Computed values

1. TaV5W2 (space group I4/mmm): rMS-RPBEl D(E) averaged from about 0.2 eV below to about 0.2 eV above EF 1.374 states/eV per atom
2. PtNiCu2 (space group I4/mmm): vdW-DF2 D(E) averaged from about 0.2 eV below to about 0.2 eV above EF 1.332 states/eV per atom, orientationally averaged unscreened plasma frequency 5.401 eV, ωp (basal plane) 5.743 eV, ωp ∥ c 4.644 eV, direction-averaged ρλ 8.439 10⁻¹⁶ Ω m², basal-plane ρλ 7.277 10⁻¹⁶ Ω m²